Computed values

- amorphous In-Ga-Zn-O (In:Ga:Zn = 2:1:3), Ga atom (bonded to 4 O; 3.94 Å from the defect) at interstitial H (charge -1; as H on metal; nearest metals Zn at 1.7 Å, Zn at 1.9 Å, Zn at 2.5 Å, Zn at 2.8 Å and Zn at 3.1 Å): DFT (r2SCAN) (remark: not checked against measurements; a learned potential made the glass; usually not the lowest form at this charge; includes a lasting rearrangement of the glass; without the cell's charged background, about 0.2 eV higher per unit of positive charge; with the core hole its sign may differ) initial-state contribution to the Ga 1s binding energy shift from the average over Ga atoms in the defect-free film -0.25 eV, defect-induced initial-state shift in the Ga 1s binding energy of the same atom -0.05 eV
- Si on Hf's site near the interface of monoclinic HfO2(001) on amorphous SiO2, d = 5.8 Å from interface 1 into the monoclinic HfO2 layer, site with 7 O nearest neighbours: HISS (remark: one site in one model; the same calculation in HSE06 missed its lab check) effective Hubbard correlation energy U of the defect at charge -1 0.21 eV
- reaction chd* → cyclo[CH2CHCHCHCHCH]* + H* on Rh(111) precovered with 2.5 Me-amd per nm², 1.57 nm² cell, Me-amd: N,N'-dimethylacetamidinate, chd: 1,3-cyclohexadiene: harmonic transition-state theory on rev-vdW-DF2 (remark: this method missed its lab check on clean surfaces' barriers; any barrier to entering the layer is left out; may be too fast, as any rise to the separated fragments isn't counted) decadic logarithm of the reactive sticking coefficient at 300 °C in the absence of blocking by the layer 0.0
- Q³ α-cristobalite SiO2(101) surface (4.9 SiOH nm⁻²), band of the Hf-N stretch of NH bonded to C and Hf (one mode per cell) at the reacting site after the step O-HfCl3* + MeNH2 → O-HfCl2(NHMe)* + HCl (earlier: HfCl4 binds at O-H and loses Cl as HCl), computational cell 1.6 nm² in area: DFT (PBEsol) (remark: such values missed their lab check in r2SCAN+rVV10; another conformer than in r2SCAN+rVV10; the product may have lower forms; less sure, as it couples to atoms that were held) harmonic vibrational wavenumber ν̃ 464 cm⁻¹
- surface reaction SiF2CH3(a) → CH3(a) + SiF2(a) on ZrSi2(021) terminated by Si (cell with c < a < b): RPBE//rev-vdW-DF2 activation energy from the adsorbed reactant 1.68 eV
- m-ZrO2, La_{Zr}-N_{O} complex, charge +1, spin 1/2, on the O site with 3 Zr at a mean 2.09 Å, about C1 symmetry, nucleus: La with 6 O at 2.24 to 2.44 Å and 1 N at 2.94 Å, part of the defect, 2.94 Å from the atom with the most spin: r²SCAN on HSE06 geometries (remark: the isotropic part lacks core polarization) ¹³⁹La isotropic hyperfine coupling constant -3.54 MHz, lanthanum-139 axial hyperfine parameter b (with A∥ = a + 2b) 1.38 MHz
- the reaction CoO(tmeda)* → CoO* + tmeda* on Co(0001), tmeda: tetramethylethylenediamine: optB88-vdW//rev-vdW-DF2 (remark: this method puts whole depositions too far uphill) reaction energy for separately adsorbed reactants and products 1.02 eV
- aqueous cleavage of the Sn-O bond of Sn(OH)3-OZn(OH)(H2O)2 (a cluster model of an oxide of In, Ga, Zn or Sn, such as IGZO or ITO) by oxalic acid, 3 additional explicit waters, etchant concentration 1 mol/L, via initial coordination of the entering group to the metal: PBE0-D3(BJ)/SMD//B3LYP-D4 (remark: this method missed its lab check; includes the metal's uptake of water; the metal may hold too few waters; forms with a further bridge, which can be much lower, were left out) ΔG_RC relative to isolated reactants (T = 25 °C) -121.1 kJ mol⁻¹, Gibbs free energy of the first transition state (Sn-O bond formation) relative to the separated reactants at 25 °C -110.7 kJ mol⁻¹, free energy of intermediate 1 (bond not yet cleaved, new ligand other than water bound to the metal) at 25 °C with respect to the separated reactants -134.4 kJ mol⁻¹, ΔG_TS2 relative to the free reactants (Sn-O bond forming, T = 25 °C) -116.7 kJ mol⁻¹, relative Gibbs energy ΔG of INT2 (bond uncleaved, incoming non-water group bound to the metal, 25 °C, separated reactants as zero) -176.7 kJ mol⁻¹, Gibbs energy of the third transition state relative to the separated reactants (Sn-O forms, Sn-O breaks and H transfer, 25 °C) -92.0 kJ/mol
- WO3 with an amorphous structure, reaction W-O + HF → W-F + H-O of one molecule with one W-O bond, at the saddle point for breaking a typical 1.93 Å bond between the W under attack (6 O neighbors) and the leaving O (2 W neighbors, bond angle 109°): r²SCAN+rVV10 (remark: a learned potential made the glass; its cells are open ones, with large voids; the attacked bond doesn't fully break) imaginary frequency ω_i of the unstable mode in an otherwise rigid glass 392 cm⁻¹, W–O distance for the scissile bond (attacked to departing atom) 2.07 Å, W(attacked)–F(molecule) distance 2.25 Å, r(F_mol···H_transferred) 1.08 Å, distance between the leaving-group oxygen and the transferring hydrogen 1.28 Å
- reaction Ir(cod)(Cp)* → Ir(cyclo[CCH2CH2CHCHCH2CH2CH])(Cp)* + H* on Ir(211) precovered with 5.5 H per nm², 1.82 nm² cell, cod: 1,5-cyclooctadiene: rev-vdW-DF2 (remark: this method missed its lab check on clean surfaces' barriers; the barrier may be far too high, as the path may not begin at the reactant's lowest pose) transition-state level on the energy profile, with the gas-phase reactant as zero -1.86 eV, ΔΔE_TS (covered − clean, each vs. gas phase) 1.06 eV
- amorphous In-Ga oxide (In:Ga = 1:2), O atom (bonded to 2 In and 2 Ga; 2.79 Å from the defect) at interstitial H (charge -1; as H on metal; nearest metals In at 1.8 Å, In at 1.9 Å, Ga at 2.6 Å, Ga at 3.0 Å and Ga at 3.1 Å): HSE06 on r²SCAN geometries (remark: such values missed their lab check; a learned potential made the glass; usually not the lowest form at this charge; includes a lasting rearrangement of the glass) C_Q(¹⁷O) -3.04 MHz
- a single Y adatom on monolayer WSe2: transition-state theory on rev-vdW-DF2 (remark: the same calculation in r2SCAN+rVV10 missed its lab check on barriers; a closer site of lower spin may have been missed; assumes that the spin changes freely along the path; the prefactor is assumed, and may be tenfold off) per-path rate constant for hopping in the lowest-barrier direction at 25 °C 110000 s⁻¹, per-path rate constant for hopping in the lowest-barrier direction at 100 °C 4.9e+06 s⁻¹, per-path rate constant for hopping in the lowest-barrier direction at 250 °C 4.1e+08 s⁻¹, per-path rate constant for hopping in the lowest-barrier direction at 400 °C 5.1e+09 s⁻¹
- amorphous In-Ga-Zn oxide (In:Ga:Zn = 5:1:3), O atom (neighbours Ga at 1.93 Å (which has 4 O), Zn at 2.09 Å (5 O), In at 2.15 Å (5 O), In at 2.18 Å (6 O)), defect-free, quenched sample 2, 1 eV broadening, energy scale calibrated to ZnO's measured peak: r²SCAN with a full core hole (remark: such values missed their lab check; a learned potential made the glass) oxygen K-edge XAS onset (0.25 Mb cross-section threshold) 532.24 eV, intensity-weighted mean energy of the O K-edge absorption (528–548 eV) 538.29 eV, 1st peak energy in O K-XANES (of 3 peaks) 534.3 eV, position of the 2nd of 3 oxygen K-edge absorption peaks 536.5 eV, E_peak (O K-edge absorption, peak 3 of 3) 539.5 eV
- breaking of the Sn-O bond in a cluster model of SnO, Sn(OH)-OSnOH, on reaction with H3PO4 in the aqueous phase, 3 additional explicit waters, etchant concentration 1 mol/L, via initial coordination of the entering group to the metal: LC-ωPBE-D3(BJ)/SMD//B3LYP-D4 (remark: this method missed its lab check; rough, as its top isn't a saddle; the metal has fewer neighbors than in many solids, so may react far more easily than its film; the metal may hold too few waters; ωB97M-V's barriers on metals are below measured ones; forms with a further bridge, which can be much lower, were left out) ΔG‡(25 °C, largest rise from reactants or any earlier minimum) 26.9 kJ mol⁻¹, base-10 logarithm of the per-bond Eyring rate in s⁻¹ at 25 °C and an etchant concentration of 1 mol L⁻¹ 8.1
- a bilayer of GaSe-type GaInS2 (S-In-Ga-S from the bottom) on SnS2 in AbC BccB stacking, sites lettered from the bottom, anions in capitals, strained to a common lattice: HSE06 on r²SCAN+rVV10 geometries (remark: not checked against measurements) computed electronic band gap 2.06 eV
- amorphous As2Se3, reaction Se-Se + H2 → Se-H + H-Se of one molecule with one Se-Se bond, at one 2.36 Å bond picked as typical, with the attacked Se bonded to 1 Se and 1 As, and the leaving Se to 1 Se and 1 As at an angle of 97° to the bond: r²SCAN+rVV10 (remark: a learned potential made the glass; other bonds change too) ZPE correction to the barrier measured from the separated reactants (free gas and empty glass) 0.09 eV
- the reaction Hf(NH2)CpCl* → HfCp(NH)Cl* + H* on Hf/N-terminated HfN(100): harmonic transition-state theory on rev-vdW-DF2 (remark: this method missed its lab check on barriers; the barrier may be too low, as DFT didn't follow the whole path) log10 k_fwd (s⁻¹) at 200 °C 4.0, log10 k_fwd (s⁻¹) at 300 °C 5.6, log10 k_fwd (s⁻¹) at 400 °C 6.7, lg(k_rev/s⁻¹) at 300 °C, site-normalised, unit coverages 1.0
- bilayer of a-HfO2 on top of a-InGaZn4O7, O atom (bonded to 3 Hf at 2.02 to 2.38 Å and 1 Zn at 2.04 Å; 1.4 Å from the defect's centre; 3.5 Å into the amorphous HfO2 from the interface) at an O vacancy (charge +2; 3.1 Å into the amorphous HfO2 from the interface) in a stack: hybrid DFT (HSE06) (remark: one small model of the interface; includes a wider rearrangement of the stack) ground-state IAO charge of O -0.91 e
- gaseous SiH3(NEtMe), name: (ethylmethylamino)silane: binary-encounter-Bethe (BEB) theory on G0W0 levels//ωB97X-D3(BJ) (remark: not checked against measurements) k_iz (Maxwellian, T_e = 2 eV) 3.8e-16 m³/s, k_iz (Maxwellian, T_e = 3 eV) 3.1e-15 m³/s, k_iz (Maxwellian, T_e = 5 eV) 2e-14 m³/s, k_iz (Maxwellian, T_e = 10 eV) 1.1e-13 m³/s
- Pt2Si (space group I4/mmm, No. 139), substrate-free layer, 1.43 nm thick, parallel to the (112) plane, number of atomic layers N = 7: RPBE on rescaled r²SCAN geometries (remark: not checked against measurements) E − E_bulk per atom at 0 K 0.162 eV per atom, energy relative to bulk, normalised to the nominal surface area (T = 0 K) 1.17 J/m2
- p(2×2) asymmetric-dimer reconstruction of clean Ge(100), surface Ge atom (bonded to 2 Ge, and to O of the adsorbate; 0.2 Å above the adsorbate-free surface's top heavy atom) beside adsorbed atomic O, areal coverage of 0.78 per square nanometer: HSE06 ΔSCF on r²SCAN+rVV10 geometries (remark: a 3p hole stands in for the 3d one; a bond of the surface opens) binding energy E_b of the germanium 3d5/2 level with respect to the vacuum level of the surface without adsorbates (calibrated to one measured line) 33.89 eV, Ge 3d5/2 core-level shift with respect to the substrate line 0.07 eV
- C-type Y2O3, Ge_{Y}-Zr_{Y} complex, charge -2, on the Y site with 6 O at 2.25 to 2.33 Å and the Y site with 6 O at 2.28 Å, atom: Ge with 2 O at 1.99 to 2.04 Å, part of the defect: PBEsol ΔSCF on r²SCAN geometries (remark: such values missed their lab check) Ge 2p BE shift referenced to the germanium-on-yttrium defect with charge +1 -3.55 eV
- decomposition of CoH(PF3)4* to Co(PF3)4* + H* over Co/Si-terminated CoSi(100) in the presence of coadsorbed CH3 (5.1 nm⁻²), slab area 1.56 × 10⁻¹⁴ cm² per cell: harmonic transition-state theory on optB88-vdW//rev-vdW-DF2 (remark: the same calculation in rev-vdW-DF2 missed its lab check on clean surfaces' barriers; it may split as it lands; the barrier may be too high, as the path starts above the reactants' lowest state; may be too fast, as any rise to the separated fragments isn't counted) log10 k_fwd (s⁻¹) at 200 °C 9.6, log10 k_fwd (s⁻¹) at 300 °C 10.0, log10 k_fwd (s⁻¹) at 400 °C 10.4
- gas-phase oxidative addition Ru(PhEt) + H2S → RuH(PhEt)(SH), PhEt: ethylbenzene: PW6B95-D3(BJ)//ωB97X-D3(BJ) (ωB97X-V for some structures) (remark: the same calculation in ωB97M-V missed its lab check on activation energies) enthalpy of activation at 298 K (triplet pathway, from separated reactants) -83.6 kJ mol⁻¹